{"compound": "As1 B1 O1 V1", "space_group": "P4/nmm, #129", "method": "SCAN+rVV10", "density of states within about 0.2 eV of the Fermi level [states/eV per atom]": 0.305, "spin polarisation near the Fermi level [%]": 81.82, "largest spin moment on one atom [μB]": 2.313}
{"compound": "Ti4CuAl", "space_group": "P4/mmm", "method": "AM05", "density of states within about 0.2 eV of the Fermi level [states/eV per atom]": 0.900}
{"compound": "B19 MoRh", "system": "(100) in-plane biaxial strain of -1%", "experimental value": "unstrained MoRh (phase not stated): band gap = 0 eV (a metal, no gap)", "method": "PBEsol", "calculated band gap [eV]": 0.00}
{"compound": "Mg3NbIr4", "space_group": "P4/mmm", "method": "PBEsol", "density of states within about 0.4 eV of the Fermi level [states/eV per atom]": 0.267}
{"compound": "Cs2 F5 Ni1", "space_group": "P4/mmm, #123", "method": "HISS", "calculated band gap [eV]": 4.77}
{"compound": "Ge1 O4 Sn1", "space_group": "Cm, #8", "method": "LAK", "volume [Å³ per atom]": 12.6}
{"compound": "C3 Ge7 Si4", "space_group": "R3m, #160", "system": "(0001) in-plane biaxial strain of +2.4%", "method": "PET-OMat-S (machine-learned potential)", "volume [Å³ per atom]": 18.2}
{"compound": "Ca1 Pb1 S1 Se1", "space_group": "P4mm, #99", "method": "HISS", "volume [Å³ per atom]": 26.4}